First-principles data

HfSn4Se10 (P-3m1) by r2SCAN+rVV10 => V/N 26.1 Å3/atom
Si4GeSn3 (R3m) by r²SCAN => lowest zone-centre optic mode frequency (negative when imaginary) 37.50 cm-1
TiMnIrSn (F-43m) by HSE (remark: without LO-TO splitting) => highest optical phonon frequency at Γ 259 cm-1
MoPt5 (P-62m) by HSE => enthalpy of formation -0.20 eV atom⁻¹
Be2Zn3S2Te3 (R3m) by GGA-PBEsol => conduction-band effective mass 0.20 m_e
BeHgS2 (R3m) by PBE0 => calculated lowest direct bandgap 2.554 eV
delafossite AgAlO2 (R-3m), at 1.5 GPa by r²SCAN => lowest zone-centre optic mode frequency (negative when imaginary) 95.73 cm-1, lattice thermal conductivity at 300 K, averaged over x, y and z 48.87 W/mK, 300 K lattice thermal conductivity (LTC) transverse to the c axis 52.25 W/mK, c-axis κ_lat at 300 K 42.09 W/mK, Tr(κ_L)/3 at 300 K with zero isotopic mass variance 49.48 W/mK
AgTlGeF6 (P312), -3% isotropic strain within the (0001) plane by GGA-PBEsol => V/N 17.7 Å3/atom
BaHOBr (P63mc) by HSE => lowest zone-centre optic mode frequency (negative when imaginary) 22.02 cm-1
CaInAlCl4F2 (C2) by r2SCAN+rVV10 => formation energy referenced to the P312 phases of CaInAlF6 and CaInAlCl6 -24.28 meV per atom
Al3BP4 (Pmm2) by LDA => calculated lowest direct bandgap 0.765 eV
InAl3Sb2P2 (P3m1) by HSE => enthalpy of formation -0.36 eV atom⁻¹
Sr2Ga2Si2PN5 (P1) by GGA-PBEsol => polycrystalline shear wave velocity 3.808 km/s, θ_D from the mean sound velocity 523.3 K
Dy2CuAu (Fm-3m) by HSE => V/N 22.4 Å3/atom
A15 V3Si, uniaxial [110] strain of -3%, laterally clamped by PET-MAD-S 1.6 (machine-learned potential) => E_strained − E_unstrained 11.06 meV per atom, σ (uniaxial, tension positive) -9.369 GPa
Ba3Zn (P4/mmm) by HSE => V/N 50.6 Å3/atom
CGeSi6 (Cm) by MACE-MPA-0 (machine-learned potential) => V/N 17.9 Å3/atom
BeHg4S4Te (R3m) by HSEsol => V/N 24.4 Å3/atom
Ag8SnGe3 (P1) by GGA-PBEsol => enthalpy of formation 0.08 eV atom⁻¹
SrBiAsO6 (P312) by GGA-PBEsol => static dielectric constant ε_0 11.9
Cr2InB (P63/mmc) by r²SCAN => magnetic moment 0.70 Bohr magnetons per atom
Rb2O (P63/mmc) by SevenNet-l3i5 (machine-learned potential) => enthalpy of formation -0.93 eV atom⁻¹ [observed: Rb2O (Fm-3m): formation enthalpy -78.9 kcal/mol (marked doubtful in source)]
La4AlGa3 (Cm), +2% biaxial strain in the (001) plane by r²SCAN (remark: without LO-TO splitting) => highest optical phonon frequency at Γ 254 cm-1
CdZn2Se3 (Imm2), at a pressure of 4 GPa by PET-OMAD-S (machine-learned potential) => V/N 22.7 Å3/atom